Task: estimate the WC result for Cu3Au-type Pt$_{3}$Zn (on the lattice of CoPt3) (remark: doubtful).
Answer: density of states within about 0.2 eV of the Fermi level 0.888 states/eV per atom and mean Fermi velocity 4.111 10⁵ m/s

Task: estimate the DFT-LDA result for intermetallic PdIn$_{2}$ [I4/mcm] (+1.6% biaxial strain in the (100) plane).
Answer: density of states within about 0.2 eV of the Fermi level 0.389 states/eV per atom

Q: What does hybrid DFT (HSE06) give for intermetallic V$_{2}$Al [Cmcm] (+1% biaxial strain in the (010) plane)?
A: The density of states within about 0.2 eV of the Fermi level is 0.546 states/eV per atom, the energy relative to the unstrained cell is 1.623 meV/atom and the mean in-plane stress, positive in tension is 2.055 GPa.

Q: What does DFT (PBEsol) give for Heusler SnMnCo$_{2}$?
A: The density of states within about 0.2 eV of the Fermi level is 0.326 states/eV per atom, the mean Fermi velocity is 5.376 10⁵ m/s, the spin polarisation near the Fermi level is 81.82 % and the largest spin moment on one atom is 3.146 μB.
In experiments on SnMnCo2 (Fm-3m), the ordered moment is 3.6 μB (L2_1, for Mn).

Q: What does hybrid DFT (HSE06) give for AlTa$_{2}$C MAX phase [P6$_{3}$/mmc] (-3% biaxial strain in the (11-20) plane)?
A: The density of states within about 0.2 eV of the Fermi level is 0.254 states/eV per atom, the energy relative to the unstrained cell is 32.86 meV/atom and the mean in-plane stress, positive in tension is -12.68 GPa.

Task: estimate the DFT (r2SCAN) result for CaAgInSi2 [I-4m2] (remark: doubtful).
Answer: density of states within about 0.2 eV of the Fermi level 0.336 states/eV per atom

Task: estimate the DFT (r2SCAN) result for intermetallic ZrNi$_{2}$Cu [I4/mmm].
Answer: density of states within about 0.2 eV of the Fermi level 0.402 states/eV per atom, mean Fermi velocity 4.603 10⁵ m/s, Drude plasma energy (mean over directions) 4.444 eV, Drude plasma energy (in the basal plane) 4.452 eV, Drude plasma energy (along c) 4.430 eV and resistivity times mean free path, ρλ (mean over directions) 13.18 10⁻¹⁶ Ω m²

Task: estimate the DFT (r2SCAN) result for TaW3N4 [Amm2].
Answer: density of states within about 0.2 eV of the Fermi level 0.441 states/eV per atom

Q: What does DFT (r2SCAN) give for the magnesium ruthenium copper silicide MgRuCuSi [F-43m]?
A: The density of states within about 0.2 eV of the Fermi level is 0.412 states/eV per atom, the mean Fermi velocity is 6.689 10⁵ m/s, the Drude plasma energy (mean over directions) is 6.352 eV and the resistivity times mean free path, ρλ (mean over directions) is 8.836 10⁻¹⁶ Ω m².

Q: What does DFT (PBEsol) give for the manganese iridium telluride MnIrTe [F-43m]?
A: The density of states within about 0.2 eV of the Fermi level is 0.430 states/eV per atom, the mean Fermi velocity is 4.641 10⁵ m/s, the spin polarisation near the Fermi level is 95.11 %, the shear modulus (Hill average) is 29.79 GPa, the Young's modulus (Hill average) is 83.63 GPa and the elastic constant C11 is 177.8 GPa.

Task: estimate the HISS result for intermetallic VPt$_{2}$Ag [P4/mmm].
Answer: density of states within about 0.2 eV of the Fermi level 0.461 states/eV per atom and mean Fermi velocity 6.828 10⁵ m/s

Task: estimate the DFT (r2SCAN) result for A15 trimolybdenum silicide (remark: doubtful).
Answer: density of states within about 0.2 eV of the Fermi level 0.402 states/eV per atom

Task: estimate the DFT (PBEsol) result for intermetallic CoMn [Pm-3m].
Answer: density of states within about 0.2 eV of the Fermi level 0.896 states/eV per atom, mean Fermi velocity 3.177 10⁵ m/s, spin polarisation near the Fermi level 80.84 % and largest spin moment on one atom 2.731 μB

Q: What does optB86b-vdW give for ordered Hf$_{0.5}$Zr$_{0.5}$B$_{2}$ [Immm] (on the lattice of HfTaB4)?
A: The density of states within about 0.2 eV of the Fermi level is 0.100 states/eV per atom.

Q: What does LAK give for phi-In$_{2}$Ag [I4/mcm] (-2% biaxial strain in the (001) plane)?
A: The density of states within about 0.2 eV of the Fermi level is 0.358 states/eV per atom.

Q: What does DFT (r2SCAN) give for Mg2NiPd [Fm-3m]?
A: The density of states within about 0.2 eV of the Fermi level is 0.506 states/eV per atom, the mean Fermi velocity is 5.823 10⁵ m/s, the Drude plasma energy (mean over directions) is 6.530 eV and the resistivity times mean free path, ρλ (mean over directions) is 8.237 10⁻¹⁶ Ω m².

Task: estimate the vdW-DF3-opt2 result for TaZrSeTe$_{3}$ [P3m1] (-0.5% biaxial strain in the (0001) plane).
Answer: density of states within about 0.2 eV of the Fermi level 0.530 states/eV per atom, energy relative to the unstrained cell 0.465 meV/atom and mean in-plane stress, positive in tension -0.484 GPa

Q: What does MS0 give for intermetallic Pd$_{3}$AuSn$_{2}$ [P-3m1]?
A: The density of states within about 0.2 eV of the Fermi level is 0.354 states/eV per atom.

Task: estimate the vdW-DF-cx result for NbTiMo4 [Cmm2].
Answer: density of states within about 0.2 eV of the Fermi level 0.844 states/eV per atom

Q: What does BLYP give for intermetallic Hf$_{2}$Ga [I4/mmm] (on the lattice of Ti2Ga)?
A: The density of states within about 0.2 eV of the Fermi level is 0.712 states/eV per atom and the mean Fermi velocity is 4.268 10⁵ m/s.

Q: What does hybrid DFT (HSE06) give for intermetallic CuAu [P-3m1]?
A: The density of states within about 0.2 eV of the Fermi level is 0.244 states/eV per atom and the mean Fermi velocity is 13.00 10⁵ m/s.

Q: What does rMS-RPBEl give for YGeS [P4/nmm]?
A: The density of states within about 0.2 eV of the Fermi level is 0.306 states/eV per atom.

Task: estimate the DFT (r2SCAN) result for intermetallic ZnNi$_{2}$In [P4/mmm].
Answer: density of states within about 0.2 eV of the Fermi level 0.548 states/eV per atom, mean Fermi velocity 4.841 10⁵ m/s, shear modulus (Hill average) 49.67 GPa, Young's modulus (Hill average) 134.1 GPa, Poisson's ratio (Hill average) 0.350 and longitudinal speed of sound in a polycrystal 4.832 km/s

Task: estimate the WC result for L12 Ni$_{3}$Cr [Pm-3m] (+2% uniaxial strain along [001], other dimensions held).
Answer: density of states within about 0.2 eV of the Fermi level 1.217 states/eV per atom, mean Fermi velocity 2.011 10⁵ m/s, spin polarisation near the Fermi level 77.21 % and largest spin moment on one atom 2.342 μB

Task: estimate the vdW-DF-cx result for ordered Ta$_{0.5}$Nb$_{0.5}$N [Pmma].
Answer: density of states within about 0.2 eV of the Fermi level 0.191 states/eV per atom

Q: What does TM give for AgAl2B6 [P6/mmm]?
A: The density of states within about 0.2 eV of the Fermi level is 0.191 states/eV per atom.

Task: estimate the HSE06+D3(BJ) result for HgSbP [Cm].
Answer: density of states within about 0.2 eV of the Fermi level 0.046 states/eV per atom

Task: estimate the r²SCAN+SOC result for the calcium lanthanum selenide CaLa$_{2}$Se$_{3}$ [P-3m1].
Answer: density of states within about 0.2 eV of the Fermi level 0.433 states/eV per atom

Q: What does hybrid DFT (HSE06) give for MnScAsO [P4/nmm] (-0.5% biaxial strain in the (001) plane)?
A: The density of states within about 0.2 eV of the Fermi level is 0.142 states/eV per atom, the spin polarisation near the Fermi level is 14.00 % and the largest spin moment on one atom is 4.385 μB.

Task: estimate the DFT-LDA result for intermetallic W$_{2}$IrCu [Cmmm].
Answer: density of states within about 0.2 eV of the Fermi level 0.626 states/eV per atom

Task: estimate the WC result for Sr2InO4 [I4/mmm].
Answer: density of states within about 0.2 eV of the Fermi level 1.226 states/eV per atom

Task: estimate the hybrid DFT (HSE06) result for ordered Hf$_{0.5}$Ti$_{0.5}$Si [Pmn2$_{1}$].
Answer: density of states within about 0.2 eV of the Fermi level 0.189 states/eV per atom